[HSE06] Cd2Pb4S3Se3 (Pmmn, no. 59), 2 + 2 superlattice: average bond length from Se to its 6 closest atoms = 2.996 angstrom